With HISS, we obtain for V_O defect in amorphous In-Ga-Sn oxide, In/Ga/Sn = 4/1/1 (remark: a learned potential made the glass; not checked against measurements; leaves out sites that trap nothing; some of its traps are shallow in r2SCAN, and may ionise in a larger cell) a σ of ε(+2/0) over sites of 0.50 eV, a σ of ε(+2/0) over sites, after any downhill hop at each charge of 0.55 eV and a standard deviation over sites of the +2/0 transition level, both charges at one site of 0.32 eV. Calculations on oxygen vacancy in amorphous mixed In–Ge oxide, metal ratio In:Ge = 5:1 with DD-PBE0 (remark: a learned potential made the glass; not checked against measurements; some of its traps are shallow in r2SCAN, and may ionise in a larger cell; leaves out sites that trap nothing; at some sites another trap is over 1 eV lower) yield a σ of ε(+2/0) over sites of 0.32 eV, a σ of ε(+2/0) over sites, after any downhill hop at each charge of 0.39 eV and a standard deviation over sites of the +2/0 transition level, both charges at one site of 0.35 eV. With HSE06 (relaxed in HSE06), we obtain for an H-occupied O vacancy in amorphous In-Sc oxide with In:Sc = 5:1 (remark: a learned potential made the glass; not checked against measurements; the RPA puts such levels lower in energy; some of its traps are shallow in r2SCAN, and may ionise in a larger cell; leaves out sites that trap nothing; at some sites another trap is over 1 eV lower) a σ of ε(+1/-1) over sites of 0.35 eV and a σ of ε(+1/-1) over sites, after any downhill hop at each charge of 0.10 eV. Calculations on Cl on O's site in amorphous In-Ga oxide (In:Ga = 3:1) with DD-PBE0 (remark: a learned potential made the glass; not checked against measurements; some sites trap no further electrons; some of its traps are shallow in r2SCAN, and may ionise in a larger cell) yield a σ of ε(+1/-1) over sites of 0.47 eV. With HSE06 hybrid DFT, we obtain for an H-occupied O vacancy in amorphous In-Sn oxide with In:Sn = 1:1 (remark: a learned potential made the glass; not checked against measurements; the RPA puts such levels lower in energy; some of its traps are shallow in r2SCAN, and may ionise in a larger cell; leaves out sites that trap nothing; at some sites another trap is over 1 eV lower) a σ of ε(+1/-1) over sites of 0.47 eV and a σ of ε(+1/-1) over sites, after any downhill hop at each charge of 0.41 eV. Calculations on O_i in a melt-quenched a-InGaZnO4 model, dT/dt = -270 K/ps during the quench with HSE06 (relaxed in HSE06) (remark: a learned potential made the glass; not checked against measurements, and a related check on crystals missed) yield a σ of ε(-1/-2) over sites of 0.20 eV and an RMS deviation of E(0/-2) − EV from its site average of 0.20 eV. Calculations on O_i in a-In-Ga-Zn-O (In:Ga:Zn = 5:1:6) with r2SCAN meta-GGA (remark: a learned potential made the glass; not checked against measurements, and a related check on crystals missed) yield a σ of ε(0/-2) over sites of 0.12 eV.